Calculated properties

Q: What does PBEsol at r²SCAN's lattice give for the C_N–Sc_Al complex in wurtzite AlN (defect charge +3, C1 point symmetry)?
A: The C–N bond length at the defect is 1.377 angstrom.

Q: What does r²SCAN give for the C_O–N_O complex in alpha-Al2O3 (defect charge +2, C1 point symmetry)?
A: The C–N bond length at the defect is 1.412 angstrom and the total magnetic moment (spin contribution) is 1 μ_B.

Task: estimate the r²SCAN+rVV10 result for a C atom (in C10H24N3W; bonded to N and 3 C; one of 2 alike) of reacted W(NtBu)2(NMe2)2 (split into C10H24N3W (on Mo) and C2H6N (on Mo)) on clean Mo(110) (coverage 0.65 × 10¹⁴ cm⁻²) (remark: other products may be lower).
Answer: length of the C–N bond 1.51 angstrom, shortest C–C bond length 1.52 angstrom, longest C-C bond distance 1.53 angstrom and vertical position with respect to the top non-H surface atom prior to adsorption 3.1 angstrom